Ca6ZrSe8 (Fm-3m) / PBEsol / B0: 46 GPa
ordered BeS₀.₂Te₀.₈ (No. 160) / MACE-MPA-0 (machine-learned potential) / B0: 62 GPa